HSE06 on r²SCAN+rVV10 geometries predicts that γ-polytype InSe (R3m) where P occupies 6.25% of the Se sites, dopant density 1.1 × 10²¹ cm⁻³ (bulk layered, fixed cell of the undoped crystal (r2SCAN+rVV10), periodic neutral dopants, lower-half site (along z) with 3 In nearest neighbors, 3m site, SOC excluded) (remark: not checked against measurements; another form is close in energy, and other methods may prefer it) has a mean energy of the P p level in the valence band (above the valence band edge) of -1.23 eV, a bottom of the P p level in the valence band (above the valence band edge) of -1.30 eV, a top of the P p level in the valence band (above the valence band edge) of -1.04 eV, a filling of the P p level in the valence band of 100 % and a share on P of the P p level in the valence band of 31 %.